First-principles data

Task: estimate the DFT (LDA) result for SnGe2Si3N8 (Pm) (at a pressure of 15 GPa).
Answer: calculated minimum direct band gap 2.868 eV

Q: What does SCAN give for Sr2ZrSnO6 (I4/m) (+1% (110) biaxial strain)?
A: The calculated minimum direct band gap is 4.690 eV.